compound, system, functional, remark, result
"TiN(111), with a full layer of O in the places of the next N, and H on one O in three", "reaction O-[C5H13O2Si]* + MoO2Cl2 → O-MoO2Cl* + [C5H13O2Si]Cl at a full inhibitor layer of trimethoxy(propyl)silane (bound by Si(nPr)(OMe)3 + H* → SiC5H13O2* + CH4O; 1.8 per nm²), 1.62 nm² cell, gas at 10 Pa", transition-state theory on optB88-vdW//r2SCAN+rVV10, "not checked against measurements; a surface atom is drawn up, over an unknown barrier; from a constrained structure, not a true saddle; other bonds change too; the adsorbed precursor is ionized, so this holds only at about one per cell; with estimated vibrations", "log10(net TOF / s⁻¹) at 250 °C, without competing reactions -3.3; log10(net TOF / s⁻¹) at 400 °C, without competing reactions -2.3; log10(net TOF / s⁻¹) at 550 °C, without competing reactions -2.0"
"freestanding (110)-oriented film of rocksalt MgO (Fm-3m, 5 cation layers thick)", bare surfaces, HSE06 on r2SCAN+rVV10 geometries, not checked against measurements; the k-mesh can miss a band edge, average ionization potential of the two surfaces 5.45 eV; electron affinity averaged over both surfaces 2.12 eV; calculated band gap E_g (counting any surface states) 3.33 eV
amorphous In-Ga-Zn oxide (In:Ga:Zn = 2:2:1), "In atom (bonded to 6 O at 2.06 to 2.32 Å), defect-free, quenched sample 3", r2SCAN with semicore states, "such values missed their lab check, which had only other elements; a learned potential made the glass", QCC C_Q for In-115 -282 MHz
gaseous InMe(NEt2)⁻, "singlet, anion of: (diethylamido)(methyl)indium", ωB97X-D3(BJ), -, ZPVE 4.660 eV